DFT results

formula, space group, system, functional, work function φ [eV], lab value
D022 vanadium trialuminide, -, "(101) slab, terminated by a half-occupied layer of Al, with Al and V beneath", r2SCAN, 4.37, -
Hf (hafnium), P63/mmc, "(10-10) slab, terminated by a half-occupied layer of Hf, with Hf beneath", r2SCAN, 3.75, Hf (Im-3m): work function 3.53 eV (above the allotropic transition point)
Nb6SbTe, Pm-3, "(100) surface, ending in half a plane of Nb over Nb2Te", r2SCAN, 3.66, -
ZnMn4O8, R-3m, "(0001) slab, terminated by a half-occupied layer of Zn, with 4 O beneath", r2SCAN, 5.26, -
Ta4Mn3Fe, Pmmm, "(010) surface, ending in Ta2MnFe over Ta2Mn2", r2SCAN, 4.69, -
FeRh2S4, Fd-3m, "(111) slab, terminated by a half-occupied layer of Rh, with S beneath", r2SCAN, 5.66, -
Ti8CN7, Fm-3m, "(311) surface, ending in half a plane of Ti over CN3", r2SCAN, 2.55, -
Li4Ce3Ge4, Immm, "(001) slab, terminated by 2 Li, with Ge beneath", r2SCAN, 3.09, -